Computed values

Within PET-MAD-S 1.6 (machine-learned potential), Al1 Cu1 Ta2 in Pmmm is found to have a lowest optical-branch frequency at the BZ center (negative for an imaginary mode) of 61.27 cm⁻¹.
Within MACE-MPA-0 (machine-learned potential), Al1 In1 P2 in P-4m2 (-2% uniaxial strain along [001]) is found to have a lowest optical-branch frequency at the BZ center (negative for an imaginary mode) of 110.0 cm⁻¹.
Within PBEsol, CsMgBr3 in P63/mmc is found to have a lowest optical-branch frequency at the BZ center (negative for an imaginary mode) of 29.65 cm⁻¹, a mean clamped-ion dielectric constant of 3.212, a mean long-wavelength refractive index of 1.792 and a birefringence (ne − no) of 0.013.
Ge10 Si1 Sn1 in Pm was studied in PET-OMAD-S (machine-learned potential), where its lowest optical-branch frequency at the BZ center (negative for an imaginary mode) equals 40.20 cm⁻¹.
Within PBEsol, Al1 Ga1 Ti2 in Cmmm is found to have a lowest optical-branch frequency at the BZ center (negative for an imaginary mode) of 128.2 cm⁻¹.
Within PET-OMAD-S+D3(BJ) (machine-learned potential), In2 Se1 Te1 in R3m (-4.5% biaxial strain in the (0001) plane) is found to have a lowest optical-branch frequency at the BZ center (negative for an imaginary mode) of 23.47 cm⁻¹.
As measured, unstrained CsH2PO4 (P21/m) has a refractive index of 1.508 (at 589 nm, least principal value, optical microscopy). Within PBEsol, paraelectric CsH2PO4 (-1.5% uniaxial strain along [001]) is found to have a lowest optical-branch frequency at the BZ center (negative for an imaginary mode) of -417.5 cm⁻¹, a mean clamped-ion dielectric constant of 2.461 and a mean long-wavelength refractive index of 1.569.
C2 Nb1 Ta1 in R-3m (+2.25% uniaxial strain along [0001], other dimensions held) was studied in MACE-MPA-0 (machine-learned potential), where its lowest optical-branch frequency at the BZ center (negative for an imaginary mode) equals 78.82 cm⁻¹.
AgAu3 in Pm-3m (on the lattice of CuAu3) was studied in EAM (force field), where its lowest optical-branch frequency at the BZ center (negative for an imaginary mode) equals 100.8 cm⁻¹.
Within MACE-MPA-0 (machine-learned potential), RuBC in P-6m2 (remark: doubtful: it relaxed to a cell whose proportions differ from the given one's by over 8%) is found to have a lowest optical-branch frequency at the BZ center (negative for an imaginary mode) of -193.1 cm⁻¹.
Within PBEsol, orthorhombic NiGe in Pnma is found to have a lowest optical-branch frequency at the BZ center (negative for an imaginary mode) of 107.5 cm⁻¹.
CdI2-type MgI2 in P-3m1 was studied in PBE+D3(BJ), where its lowest optical-branch frequency at the BZ center (negative for an imaginary mode) equals 66.33 cm⁻¹, its mean clamped-ion dielectric constant equals 4.397, its mean long-wavelength refractive index equals 2.097 and its birefringence (ne − no) equals -0.119.
Within PET-OMat-S (machine-learned potential), MgReS4 in P2/m is found to have a lowest optical-branch frequency at the BZ center (negative for an imaginary mode) of 110.4 cm⁻¹.
Within PET-OMAD-S (machine-learned potential), Li2 Mo1 O6 Sn1 in R-3 (-1.5% biaxial strain in the (0001) plane) is found to have a lowest optical-branch frequency at the BZ center (negative for an imaginary mode) of 161.8 cm⁻¹.
Within PET-OMat-S+D3(BJ) (machine-learned potential), Ge1 Te1 Zr1 in P4/nmm (-2.4% uniaxial strain along [001]) is found to have a lowest optical-branch frequency at the BZ center (negative for an imaginary mode) of 101.2 cm⁻¹.
An atomically thin sheet of O3 Sn2 Zn1 (+4% biaxial strain in its plane) was studied in r2SCAN (remark: doubtful: it relaxed to a cell whose proportions differ from the given one's by over 8%), where its lowest optical-branch frequency at the BZ center (negative for an imaginary mode) equals 42.15 cm⁻¹.